Calculated properties

When single Ir atom on unsupported 1H-phase MoTe2 monolayer with one substitutional O at an upper-face Te site is calculated with r2SCAN+rVV10 (remark: not checked against measurements; may not be converged; a trap on the path costs more to leave; from below, a trap on the path costs more to leave), the penetration barrier from above, relative to the landing site is 0.36 eV and the ΔE‡ for upward passage through the sheet, relative to the landing site on the lower face is 0.13 eV.

When a single Rh adatom on freestanding graphene with a divacancy passivated by 4 H atoms, one per edge atom is calculated with HSE06+rVV10 on r2SCAN+rVV10 geometries (remark: not checked against measurements; a trap on the path costs more to leave; leaving the opening costs more), the cross-layer diffusion barrier starting at the landing site is 0.61 eV.